Ce-doped α-Ga2O3 (R-3c) with 3.12% of the Ga sites substituted (1.3×10²¹ cm⁻³), neutral dopants in a periodic supercell, undoped r2SCAN lattice parameters, without SOC by HSE06 on r2SCAN geometries (remark: not checked against measurements; the valence band edge is ill-defined) -> calculated mean in-gap impurity-band position ⟨EIB⟩ − E_VBM (minority spin) 0.20 eV, calculated lowest energy of the in-gap impurity band in the minority-spin channel with respect to the valence band edge 0.05 eV, calculated in-gap IB maximum, E_max − Ev (minority spin) 0.30 eV, electron filling of the in-gap impurity band (minority spin) 100 %, Ce contribution to the minority-spin impurity band in the band gap 8 %, weight on the first coordination shell of Ce of the minority-spin impurity band (IB) within the bandgap 48 %
argutite (germanium(IV) oxide), cobalt substituting for germanium (Co_Ge), charge -2, spin 3/2, about D2h symmetry, nucleus: O with 2 Ge at 1.81 Å and 1 Co at 2.01 Å, 2.01 Å from the atom with the most spin, mean of 2 alike by r2SCAN on HSE06 geometries -> ¹⁷O nuclear quadrupole coupling e²Qq/h 6.62 MHz, N↑ − N↓ in the atom's Voronoi cell 0.048 electrons
zinc-blende ZnS, phosphorus substituting for zinc (P_Zn) by DFT-r2SCAN -> local magnetic moment on the P atom in charge state -2, within its PAW sphere 0.33 Bohr magnetons
4H-carborundum, complex of antisite carbon on the silicon sublattice and titanium substituting for silicon (C_Si–Ti_Si), most favourable atomic arrangement for each defect charge by DFT-HSE06 (remark: not checked against measurements) -> relaxation volume in charge state 0 -5.1 Å^3, rate of change of formation energy with (001) in-plane biaxial tensile strain at charge 0 84 meV/%, minimum ∂E_form/∂ε over orientations, uniaxial tension along [100] with lateral relaxation, charge state 0 2 meV/%, highest slope of formation energy vs. tensile strain among defect orientations, uniaxial stress along [100], charge 0 50 meV/%
amorphous indium-gallium oxide (1:1 In:Ga), Ga atom (bonded to 4 O; 3.38 Å from the defect) at an O vacancy holding two H (charge 0; as two H on metals; the missing O was bonded to 3 Ga; nearest metals Ga at 1.6 Å, Ga at 2.1 Å, Ga at 2.4 Å, In at 3.3 Å and Ga at 3.4 Å) by DFT-r2SCAN (remark: such values missed their lab check; a learned potential made the glass; includes a lasting rearrangement of the glass) -> NQCC C_Q for Ga-71 13.1 MHz, electric field gradient asymmetry parameter 0.86
divanadium nitride (#162), gallium interstitial migration by RPBE on r2SCAN geometries (remark: not checked against measurements) -> migration barrier within the (001) plane 1.72 eV, migration energy for three-dimensional diffusion 2.62 eV, dissolution energy of Ga at the rate-limiting saddle point (reference: bulk gallium) 6.65 eV
alpha-gallium sesquioxide (#167), magnesium substituting for gallium (Mg_Ga), q = +1 by DFT-PBEsol -> on-site spring constant k_min of magnesium in the most compliant direction 9.4 eV/Å², on-site force constant of Mg along the intermediate principal axis 12.1 eV/Å², maximum principal value of the onsite force-constant tensor Φii of the magnesium atom 21.9 eV/Å²
Si0.5Ge0.5(100)-(2×1), with one H on each dimer atom, then modified (added HCl: 3.3 per nm²), recoil ejection of Cl from the surface, kick along the outward normal to the Cl atom, which has 1 Cl-Si bond to the surface and is outermost, 1.22 nm² cell at 0 K by r2SCAN+rVV10 on r2SCAN geometries (remark: not checked against measurements) -> energy cost of removing a neutral chlorine atom with all atomic positions fixed 4.52 eV
SiO2 (amorphous, surface OH: 4.1 nm⁻²), band of the O-H stretch of hydrogen-bonded OH bonded to Si (the lower in wavenumber of 2 such; one mode per cell) at the reacting site after the step (O)2Hf(NEtMe)2* + H2O → (O)2Hf(NEtMe)(OH)* + HNEtMe (earlier: Hf(NEtMe)4 binds at O-H and loses NEtMe as HNEtMe, then the grafted group loses NEtMe as HNEtMe to another O-H), supercell cross-section 1.5 nm² by r2SCAN+rVV10 (remark: not checked against measurements; one small patch, and a learned potential made the glass; the product may have lower forms) -> infrared band strength per cell for out-of-plane polarisation 0.1 km/mol
gaseous SnCl4(PH3), name: tetrachloro(phosphine)tin by binary-encounter-Bethe (BEB) theory on G0W0 levels//ωB97X-D3(BJ) (remark: not checked against measurements) -> electron energy E_max at peak ionization cross section 65 eV
acac dissociation from adsorbed Al(acac)(CH3)2 to Al(CH3)2* + acac* on Cu(111), acac: acetylacetonate by rev-vdW-DF2 (remark: this method puts whole depositions too far uphill) -> energy of reaction with all species adsorbed separately 1.52 eV
amorphous In-Ga-Zn oxide (In:Ga:Zn = 1:4:1), Ga atom (neighbours O at 1.87, 1.87, 1.91 and 2.01 Å; H at 1.80 Å; nearest metal In at 2.95 Å; 1.8 Å from the defect) at interstitial H (charge -1; as H on metal; nearest metals Ga at 1.8 Å, In at 1.9 Å, Ga at 2.8 Å, Ga at 3.0 Å and Zn at 3.2 Å) by DFT-r2SCAN (remark: not checked against measurements; a learned potential made the glass; usually not the lowest form at this charge; without the cell's charged background, about 0.2 eV higher per unit of positive charge; with the core hole its sign may differ) -> Ga 1s BE shift (initial state only) vs. mean Ga BE of the defect-free film 0.00 eV, Ga 1s binding energy shift in the initial-state approximation, relative to the same atom without the defect -0.24 eV
hydrolytic cleavage of the tin–oxygen bond of the SnO2 model compound Sn(OH)2F-OSn(OH)3 by H3O⁺ in aqueous acid, hydrolysis in 1 M etchant with 3 extra explicit solvent waters by r2SCAN-D4/SMD//B3LYP-D4 (remark: this method missed its lab check; the change with temperature is unreliable; the metal has fewer neighbors than in many solids, so may react far more easily than its film; the metal may hold too few waters; ωB97M-V's barriers on metals are below measured ones; forms with a further bridge, which can be much lower, were left out) -> log10 of the Eyring rate constant per bond (s⁻¹) at 80 °C and 1 M etchant 5.3, log10 of the Eyring rate constant per bond (s⁻¹) at 160 °C and 1 M etchant 6.6
a-InGaZnO (In:Ga:Zn = 3:1:1), O atom (neighbours In at 2.04 Å (which has 4 O), In at 2.12 Å (5 O), In at 2.15 Å (5 O); 2.58 Å from the defect) at an O vacancy (charge +2; the missing O was bonded to 3 In; nearest metals In at 2.4 Å, In at 2.5 Å, In at 3.0 Å, Zn at 3.1 Å and In at 3.2 Å), broadened by 1 eV, energy scale aligned to the experimental peak of ZnO by LAK with a full core hole on r2SCAN geometries (remark: such values missed their lab check; a learned potential made the glass) -> rising-edge energy at 0.25 Mb in the O K-edge absorption spectrum 531.16 eV, centroid energy of the O K-edge absorption spectrum between 528 and 548 eV 538.27 eV, E_peak (O K-edge XAS, peak 1 of 2) 532.4 eV, absorption peak position E_peak at the O K edge (peak 2 of 2) 536.9 eV
adsorbate-free Al(111), band of the C-C stretch of CH bonded to two C (mixed with the bend of CH bonded to Al and two C; bend of CH bonded to two C and Ru; the 4th highest in wavenumber of 4 such; one mode per cell) at the reacting site after the step RuCp2 → Ru(C5H5)* + C5H5*, supercell cross-section 1.1 nm² by r2SCAN+rVV10 (remark: such values missed their lab check in r2SCAN+rVV10; the product may have lower forms) -> harmonic frequency ω 1025 cm⁻¹, harmonic frequency with H replaced by D 784 cm⁻¹
one Mn atom adsorbed on the W(110) slab with an applied equibiaxial tensile strain of 1.5% by r2SCAN+rVV10 -> dTS(ad–W), shortest, lowest-barrier hop 2.58 angstrom, height h at the TS of the most favorable hop, above the top atom of the clean surface 2.12 angstrom, Bader partial charge at the lowest-barrier hop's transition state 0.31 e, unsigned Hirshfeld spin moment of the adatom in the transition state for the easiest hop 4.36 Bohr magnetons
elemental ruthenium (#194), ordered alloy with copper at a site fraction x = 1/16 on the ruthenium sublattice, Ru15Cu (P-6m2), uncharged cell, stretched in the [0001] direction with all other strains free to relax by DFT-PBEsol (remark: not checked against measurements; earlier instabilities weren't tested; the pure host has one before its peak) -> theoretical tensile strength, taken at the first true-stress peak 35.9 GPa, critical engineering strain εc at peak tensile stress 12.5 %, change in ideal tensile strength relative to the pure host -24.7 %
aqueous complexation reaction [Zr(C5H7O2)(OH)(H2O)4]2+ + C5H8O2 = [Zr(C5H7O2)2(H2O)4]2+ + H2O, ligand, in any protonation state: acetylacetonate by LC-ωPBE-D3(BJ)/SMD//B3LYP-D4 with no outer waters (remark: not checked against measurements, and ωB97M-V/SMD's mean absolute error on binding constants is 9.3 log units) -> log Keq at 25 °C 3.9
layered hexagonal (held flat) AlN with Zn on 8.33% of the cation sites and Zr on 8.33% of the cation sites, clamped to the wurtzite phase's (0001) plane at -3% biaxial strain, one quasi-random Al40Zn4Zr4N48 cell by HSE06 on r2SCAN+rVV10 geometries (remark: this method missed its lab check) -> calculated bandgap (counting any defect levels) 3.15 eV
rutile titanium(IV) oxide (#136), complex of aluminum substituting for titanium and magnesium substituting for titanium (Al_Ti–Mg_Ti), charge 0, spin 1/2, about C1 symmetry, nucleus: Al with 6 O at 1.77 to 2.04 Å, part of the defect, 2.04 Å from the atom with the most spin by DFT-HSE06 (remark: a lower, rearranged state exists; the isotropic part lacks core polarization) -> a_iso(²⁷Al) -8.71 MHz, ²⁷Al anisotropic hyperfine constant b (A∥ = a + 2b) 1.13 MHz
the reaction TiCpCl3* → TiCpCl2* + Cl* on Al-terminated γ-TiAl(110) precovered with 6.6 H per nm², 1.37 nm² cell by harmonic transition-state theory on rev-vdW-DF2 (remark: this method missed its lab check on clean surfaces' barriers; the layer rearranges into a lower form than its reference; counts from the reactant's rearranged layer; the top may be too high, as its layer is in a higher form than the reactant's; may be too fast, as any rise to the separated fragments isn't counted) -> log10(k1/s⁻¹), forward step, T = 200 °C 11.4, log10(k1/s⁻¹), forward step, T = 300 °C 11.6, log10(k1/s⁻¹), forward step, T = 400 °C 11.7
bare Ag(111) substrate, ordered monolayer of the carboxylic acid C7H5F9O2 (R-COOH → RCOO* + ½ H2, R = 1H,1H,2H,2H-perfluorohexyl), molecules packed at 3.47 per nm², 1 to a cell by optB88-vdW on rev-vdW-DF2 geometries (remark: not checked against measurements) -> reaction energy per molecule relative to the uncoated surface and gas-phase molecules (negative = favorable) -1.05 eV
Ti-site Ge in amorphous Ru50Ti50, unweighted average over sites by PBEsol on r2SCAN geometries (remark: not checked against measurements; a learned potential made the glass; only 1 site gave a value; sites were chosen for an easy hop of the host's atom) -> binding energy to a neighboring Ti vacancy (positive = attractive) 0.23 eV, vacancy exchange barrier with a neighboring Ti vacancy 0.92 eV
wurtzite GaN (P63mc), Fe on Ga's site next to Mg on Ga's site, charge -1, spin 5/2, about Cs symmetry, nucleus: Fe with 4 N at 1.92 to 1.98 Å, part of the defect and with the most spin by DFT-HSE06 (remark: transition-metal guests' couplings missed their lab check; the orbital term is left out, and may be large) -> isotropic ⁵⁷Fe hyperfine coupling constant A_iso -15.3 MHz, anisotropic ⁵⁷Fe hyperfine coupling constant b (A∥ = a + 2b) -0.14 MHz